Computed values

## rock-salt RbBr (Fm-3m), (110) surface, 7.4 Å film
LDA results
electron affinity χ: 2.13 eV

## wurtzite InP, (11-20) slab, film 6.3 angstroms in thickness
PBE+D4 results
electron affinity χ: 4.17 eV
lab value: InP (F-43m): electron affinity 4.4 eV (approximate value)

## BaNCSCl (P2_1/m), (0 1 0) slab, film 6.9 angstroms in thickness
PBEsol results
electron affinity χ: 1.65 eV

## 10H-PbI2 (P3m1), freestanding sheet, number of layers: 2
r²SCAN+D3(BJ) results
electron affinity χ: 3.74 eV

## In2SeS (R3m), freestanding sheet, 1L
PBE+D3(BJ) results
remark: doubtful
electron affinity χ: 4.33 eV

## SrBiO2I (Cmcm), (100) surface, 5.9 Å film
r²SCAN+D3(BJ) results
electron affinity χ: 3.42 eV

## InAlAsP (P3m1), (11-20) slab, film 8.2 angstroms in thickness
PBEsol results
electron affinity χ: 3.71 eV

## ZnGeO3 ilmenite, (11-20) slab, film 7.5 angstroms in thickness
r2SCAN results
electron affinity χ: 4.88 eV